According to r²SCAN+rVV10//rev-vdW-DF2, BH2OH on Mo(111) (remark: the same calculation in rev-vdW-DF2 missed its lab check) has an adsorption energy (negative if bound) of -2.19 eV and a formation energy (against BH3(g), H2O(g) and H2(g)) of -3.60 eV.
According to rev-vdW-DF2, MoF6 on O-terminated TiN(111), with a full O layer occupying the next N layer's sites (intact molecule, surface coverage 1.08 nm^-2) (remark: not checked against measurements; an idealized termination; a bond of the surface opens) has an adsorption energy (negative if bound) of -1.07 eV.
At the RPA@PBEsol//r²SCAN+rVV10 level, adsorbed RuO4 on CH3-terminated amorphous SiO2, with 4.1 CH3 per nm² bonded to surface Si (intact molecule, surface coverage 0.69 nm^-2) (remark: not checked against measurements; one small patch, and a learned potential made the glass; at best metastable, as a reacted form is lower in r2SCAN+rVV10) shows an adsorption energy (negative if bound) of -0.39 eV.
According to rev-vdW-DF2, SO2 adsorbed on bare Ir(111) (coverage 0.98 per nm², intact) (remark: the same calculation in r2SCAN+rVV10 missed its lab check) has an adsorption energy (negative if bound) of -1.63 eV.
According to HSE06-D3//r²SCAN+rVV10, CO2 on amorphous Al2O3 (7.2 F per nm²) (intact molecule, surface coverage 0.90 nm^-2) (remark: not checked against measurements; one small patch, and a learned potential made the glass; the surface is metastable, as it has a lower form) has an adsorption energy (negative if bound) of -0.52 eV.
According to RPBE-D3//r²SCAN+rVV10, SO2 adsorbed on the hydroxylated monoclinic ZrO2 (-111) surface (4.5 bridging OH/nm²) (intact molecule, surface coverage 0.75 nm^-2) (remark: not checked against measurements; a bond of the surface opens) has an adsorption energy (negative if bound) of -0.95 eV.
According to ωB97M-V//r²SCAN+rVV10, HNEt2 adsorbed on amorphous HfO2 with 6.7 OH per nm² (intact molecule, surface coverage 0.84 nm^-2) (remark: not checked against measurements; one small patch, and a learned potential made the glass) has an adsorption energy (negative if bound) of -1.52 eV.
According to r²SCAN+rVV10, EtSH adsorbed on Ru(0001), with a full layer of H in fcc hollows (intact molecule, surface coverage 0.99 nm^-2) (remark: not checked against measurements) has an adsorption energy (negative if bound) of -0.45 eV.
According to rev-vdW-DF2, AlH3(N(CH3)3) adsorbed on Al-terminated RuAl(100) precovered with 1.9 tmm per nm² (1.07 nm² cell, tmm: trimethylenemethane) (remark: this method missed its lab check on clean surfaces) has an adsorption energy (negative if bound) of -2.14 eV and a change in adsorption energy from the clean surface (positive if weaker) of -0.03 eV.
According to r²SCAN+rVV10, Mo(CO)6 on clean Co(0001) (intact molecule, surface coverage 1.19 nm^-2) (remark: this method missed its lab check; at best metastable, as a reacted form is lower in r2SCAN+rVV10) has an adsorption energy (negative if bound) of -2.49 eV.
At the r²SCAN+rVV10 level, atomic H adsorbed on hydroxylated tetragonal SrTiO3(001), SrO-ended, with 3.3 OH that bridge two Sr and 3.3 lattice OH per nm² (adsorbate surface density 0.83 × 10¹⁸ m⁻²) (remark: not checked against measurements; the program warned about an electronic state; a self-trapped state could be lower; the gap nearly closes, so it's sensitive to the cell and method; the real surface's reconstruction is left out; the surface is metastable, as it has a lower form) shows an adsorption energy (negative if bound) of -2.56 eV and an adsorption energy (against half a free H2 molecule) of -0.23 eV.
At the HSE06-D3//r²SCAN+rVV10 level, Pt(MeCp)Me3 adsorbed on Si0.5Ge0.5(100), with OH on each dimer's Si and H on its Ge, on alternate sides of the row (coverage 0.82 per nm², intact) (remark: not checked against measurements; one random arrangement of the alloy) shows an adsorption energy (negative if bound) of -0.84 eV.
At the rev-vdW-DF2//r²SCAN+rVV10 level, CH4 on clean anatase TiO2(101) (intact molecule, surface coverage 0.86 nm^-2) shows an adsorption energy (negative if bound) of -0.19 eV.
At the rev-vdW-DF2 level, SiMeCl3 adsorbed on bare Cu(111) (intact molecule, surface coverage 1.14 nm^-2) (remark: the same calculation in r2SCAN+rVV10 missed its lab check; at best metastable, as a reacted form is lower in r2SCAN+rVV10) shows an adsorption energy (negative if bound) of -0.41 eV.
According to RPBE//rev-vdW-DF2, Mo((CH3)3CN)2(N(CH3)2)2 adsorbed on Si-terminated tetragonal MoSi2(112) (remark: the same calculation in rev-vdW-DF2 missed its lab check) has an adsorption energy (negative if bound) of -0.06 eV and a formation energy (against Mo(s), CH4(g), NH3(g) and H2(g)) of 12.93 eV.
According to HSE06-D3//r²SCAN+rVV10, ZrCl4 on a Si(100)-(2×1) slab whose dimer atoms each carry one F (intact molecule, surface coverage 0.85 nm^-2) (remark: not checked against measurements; at best metastable, as a reacted form is lower in r2SCAN+rVV10) has an adsorption energy (negative if bound) of -0.72 eV.
According to optB88-vdW//rev-vdW-DF2, CH3I* on Al/Ir-terminated IrAl(110) (remark: the same calculation in rev-vdW-DF2 missed its lab check) has an adsorption energy (negative if bound) of -0.90 eV and a formation energy (against CH4(g), HI(g) and H2(g)) of -0.26 eV.
At the ωB97M-V//r²SCAN+rVV10 level, EtOH adsorbed on AlN(0001), with NH2 on three in four of the top Al atoms and NH3 on the rest (intact molecule, surface coverage 1.00 nm^-2) (remark: not checked against measurements; the slab has an unscreened polarization field) shows an adsorption energy (negative if bound) of -0.46 eV.
At the rev-vdW-DF2 level, HF adsorbed on the clean β-Mo2N(001) surface (intact molecule, surface coverage 0.69 nm^-2) (remark: the same calculation in r2SCAN+rVV10 missed its lab check; the surface is metastable, as it has a lower form) shows an adsorption energy (negative if bound) of -0.44 eV.
At the RPBE//rev-vdW-DF2 level, RhCp(CO)2 adsorbed on Al/Rh-terminated RhAl(110) (remark: the same calculation in rev-vdW-DF2 missed its lab check) shows an adsorption energy (negative if bound) of -1.05 eV and a formation energy (against Rh(s), CH4(g), H2O(g) and H2(g)) of 9.54 eV.
At the r²SCAN+rVV10 level, Si2H6 on NH-terminated θ-TaN(0001), a complete NH layer occupying the next N sites (intact molecule, surface coverage 1.12 nm^-2) (remark: not checked against measurements; an idealized termination) shows an adsorption energy (negative if bound) of -0.32 eV.
At the RPBE-D3//r²SCAN+rVV10 level, NH3 adsorbed on a β-Si3N4(10-10) surface terminated with 4.5 NH2 nm⁻² and 4.5 NH nm⁻² (intact molecule, surface coverage 0.76 nm^-2) (remark: not checked against measurements) shows an adsorption energy (negative if bound) of -0.39 eV.
According to RPBE//rev-vdW-DF2, Al(N(CH3)2)2I adsorbed on Al-terminated θ-CuAl2(001) (remark: the same calculation in rev-vdW-DF2 missed its lab check) has an adsorption energy (negative if bound) of -1.33 eV and a formation energy (against Al(s), CH4(g), NH3(g), HI(g) and H2(g)) of 1.97 eV.
According to r²SCAN+rVV10, Mo(NtBu)2(NMe2)2 adsorbed on 4H-SiC(0001), with one OH on each top Si atom (intact molecule, surface coverage 0.56 nm^-2) (remark: not checked against measurements; an idealized termination) has an adsorption energy (negative if bound) of -0.88 eV.
At the rev-vdW-DF2 level, atomic Br adsorbed on Al/Sc-terminated Al3Sc(111) precovered with 13.8 Al per nm² (simulation cell of 1.16 nm² in the surface plane) (remark: this method missed its lab check on clean surfaces) shows an adsorption energy (negative if bound) of -3.19 eV and a change in adsorption energy from the clean surface (positive if weaker) of 0.36 eV.
At the RPA+rSE@PBEsol//r²SCAN+rVV10 level, SiCl4 adsorbed on bare hexagonal La2O3(0001) (coverage 0.83 per nm², intact) (remark: not checked against measurements; at best metastable, as a reacted form is lower in r2SCAN+rVV10) shows an adsorption energy (negative if bound) of -1.49 eV.